With r2SCAN+rVV10, we obtain for the etch step (*O)SiF3 + HF(g) + NH3(g) → *OH + NH3(g) + SiF4(g) (HF breaking the last Si-O back bond, with NH3 as the proton's relay) on α-cristobalite SiO2(101) slab terminated by 4.9 single Si–OH groups per nm² of surface (simulation cell of 1.63 nm²) (remark: a proton is already shared or passed in the adsorbed state) a zero-point correction to the co-adsorption energy of both molecules before reaction of 0.27 eV.